Computed values

At the r2SCAN+rVV10 level, an isolated slab with 6 metal-atom layers built from bulk P42/nmc Hf$_{0.5}$Zr$_{0.5}$O$_2$ in the (101) orientation (indexed on a 3.6 × 3.6 × 5.2 Å cell, Hf and Zr in alternate planes, 1×2 cell, bare, doped with 1 Si for Hf per 90 Å² cell, dopants in the outermost cation layer at the face with the lower vacuum level before doping) (remark: not checked against measurements) shows an average effective coordination number of Si of 3.9, a mean Si bond distance of 1.643 Å, an average Bader effective charge of Si of 3.19 e and a mean Δ(bond vector) far from dopants of 0.03 Å.